{"formula": "Sc2Pt4ZnSi3", "sg": "P-4m2", "case": "neutral Pt self-interstitial (Pt_i), 30-atom cell, chemical potentials of the pure elements", "xc": "MACE-MPA-0 (machine-learned potential)", "formation energy [eV]": -0.1}
{"formula": "Y2Pt4Al3Ge", "sg": "P-4m2", "case": "neutral Al-site vacancy (V_Al) (4-fold site), 30-atom cell, chemical potentials of the pure elements", "xc": "rMS-RPBEl", "remark": "doubtful: it includes the strain energy of another functional's geometry", "formation energy [eV]": 2.1}
{"formula": "Ni2AuIn2", "sg": "P3m1", "case": "neutral Ni-site vacancy (V_Ni) (next to 4 Au, 4 In and 3 Ni), 30-atom cell, chemical potentials of the pure elements", "xc": "DFT (PBEsol)", "formation energy [eV]": 0.6}
{"formula": "CdHgSe2", "sg": "I-42d", "case": "neutral Cd vacancy, 32-atom cell, from the pure elements", "xc": "r2SCAN meta-GGA", "formation energy [eV]": 3.4}
{"formula": "InBi4Se7", "sg": "P-3m1", "case": "neutral Se vacancy (site 2 of 4), 36-atom cell, from the pure elements", "xc": "PBEsol+D3(BJ)", "remark": "doubtful: it includes the strain energy of another functional's geometry", "formation energy [eV]": 1.5}
{"formula": "β-nickel diphosphate", "case": "neutral O-site vacancy (V_O) (site 3 of 3), 33-atom cell, chemical potentials of the pure elements", "xc": "N12", "remark": "not the ground state; doubtful: it includes the strain energy of another functional's geometry", "formation energy [eV]": 4.1}
{"formula": "Ca4ZnAl", "sg": "P4/mmm", "case": "neutral Al-on-Ca antisite (4-fold site), 24-atom cell, from the pure elements", "xc": "r2SCAN+D3(BJ)", "formation energy [eV]": 0.0}
{"formula": "Pt3Ag5", "sg": "R-3m", "case": "neutral H interstitial, 32-atom cell, Pt-rich", "xc": "r2SCAN+D3(BJ)-ATM+SOC", "remark": "doubtful", "formation energy [eV]": 0.0}
{"formula": "Ta2CrRu", "sg": "Fm-3m", "case": "neutral Ru-on-Ta antisite, 32-atom cell, from the pure elements", "xc": "r2SCAN meta-GGA", "formation energy [eV]": 1.8}
{"formula": "ScZn3GaO6", "sg": "R3m", "case": "neutral Zn-site vacancy (V_Zn) (site 3 of 3), 33-atom cell, chemical potentials of the pure elements", "xc": "r2SCAN+rVV10", "remark": "doubtful: it includes the strain energy of another functional's geometry", "formation energy [eV]": 6.4}
{"formula": "Ga3AlNAs3", "sg": "Pm", "case": "neutral Ga-site vacancy (V_Ga) (site 2 of 3), 32-atom cell, chemical potentials of the pure elements", "xc": "r2SCAN meta-GGA", "formation energy [eV]": 2.7}
{"formula": "GeSi3C3Sn", "sg": "Pm", "case": "neutral Sn-on-Ge antisite defect (Sn_Ge), 32-atom cell, chemical potentials of the pure elements", "xc": "SevenNet-l3i5 (machine-learned potential)", "formation energy [eV]": 1.2}
{"formula": "ZrTa2AlC2", "sg": "P63/mmc", "case": "neutral O interstitial, 48-atom cell, from the pure elements", "xc": "SevenNet-0 (machine-learned potential)", "formation energy [eV]": -2.0}
{"formula": "CaYRh2", "sg": "P4/mmm", "case": "neutral Ca-site vacancy (V_Ca), 32-atom cell, chemical potentials of the pure elements", "xc": "r2SCAN+rVV10", "formation energy [eV]": 3.3}
{"formula": "CrB-type HfPt", "case": "neutral Pt-site vacancy (V_Pt), Hf-rich environment, 24 atoms per supercell", "xc": "optB88-vdW", "remark": "doubtful: it includes the strain energy of another functional's geometry", "formation energy [eV]": 1.3}
{"formula": "Sc2Cr2CSi2", "sg": "C2/m", "case": "neutral Cr-on-Sc antisite defect (Cr_Sc), 28-atom cell, chemical potentials of the pure elements", "xc": "SevenNet-0 (machine-learned potential)", "formation energy [eV]": 2.3}
{"formula": "PdNb2Se6", "sg": "C2/m", "case": "neutral Se vacancy (site 1 of 3), 45-atom cell, from the pure elements", "xc": "TM", "remark": "doubtful: it includes the strain energy of another functional's geometry", "formation energy [eV]": 2.7}
{"formula": "K2Sc2As2O", "sg": "I4/mmm", "case": "neutral As self-interstitial (As_i), 35-atom cell, chemical potentials of the pure elements", "xc": "SevenNet-l3i5 (machine-learned potential)", "remark": "doubtful", "formation energy [eV]": 1.3}
{"formula": "ScPdSn", "sg": "P-62c", "case": "neutral Pd-site vacancy (V_Pd) (10-fold site), 36-atom cell, chemical potentials of the pure elements", "xc": "r2SCAN meta-GGA", "remark": "doubtful", "formation energy [eV]": 2.2}
{"formula": "CaAu6Ge2", "sg": "P4/mmm", "case": "neutral Au-site vacancy (V_Au) (14-fold site), 36-atom cell, chemical potentials of the pure elements", "xc": "r2SCAN+rVV10", "formation energy [eV]": 0.6}
{"formula": "HfRhNi2", "sg": "P4/mmm", "case": "neutral Rh-site vacancy (V_Rh), 32-atom cell, chemical potentials of the pure elements", "xc": "DFT (PBEsol)", "formation energy [eV]": 2.3}
{"formula": "AgSnF6", "sg": "P-1", "case": "neutral Ag vacancy, 32-atom cell, from the pure elements", "xc": "DFT (PBEsol)", "formation energy [eV]": 3.5}
{"formula": "CoGeTe", "sg": "Pbca", "case": "neutral Ge-site vacancy (V_Ge), 24-atom cell, chemical potentials of the pure elements", "xc": "DFT-LDA", "remark": "doubtful: it includes the strain energy of another functional's geometry", "formation energy [eV]": 3.1}
{"formula": "TaW3S2Se6", "sg": "Pmm2", "case": "neutral W-site vacancy (V_W) (site 2 of 3), 24-atom cell, chemical potentials of the pure elements", "xc": "vdW-DF2", "remark": "doubtful: it includes the strain energy of another functional's geometry", "formation energy [eV]": 3.0}